Computed values

Sr3Ge2Sb4 [P21/c] was studied in r2SCANh, where its formation energy per atom equals -0.79 eV per atom.
Cs₂V₃Sn₂Sb₃ [R3̄m, rhombohedral] was studied in r2SCAN+rVV10, where its formation energy per atom equals -0.34 eV per atom.
Within r2SCAN, TiV2O4 [P1] is found to have a formation energy per atom of -2.69 eV per atom.
LiBiO₂(OH)₂ [P2₁/c, monoclinic] was studied in r2SCAN+D4, where its formation energy per atom equals -1.26 eV per atom.
Within r2SCAN+rVV10, BaYbS₂ [R3̄m, rhombohedral] is found to have a formation energy per atom of -2.42 eV per atom.
Within r2SCAN, Hf2ZrTa2FeOs6Ir3Al5 [P1] is found to have a formation energy per atom of -0.73 eV per atom.
Within r2SCAN, RbCa₃Nb₄O₁₃ [Pmc2₁, orthorhombic] (treated as non-magnetic) is found to have a formation energy per atom of -3.07 eV per atom.
MgHgZn2Te4 [I-4] was studied in r2SCAN+rVV10, where its formation energy per atom equals -0.55 eV per atom.
Within LAK, LiMg₈Zn₈Si₁₆P₃₁ [P1, triclinic] is found to have a formation energy per atom of -0.44 eV per atom.
Nb₆I₁₃F [C222₁, orthorhombic] was studied in r2SCAN+rVV10, where its formation energy per atom equals -0.77 eV per atom.
Within r2SCAN, BiGeSbO6 [P312] is found to have a formation energy per atom of -1.61 eV per atom.
VSbO₅ [P2₁2₁2₁, orthorhombic] was studied in r2SCAN, where its formation energy per atom equals -1.99 eV per atom.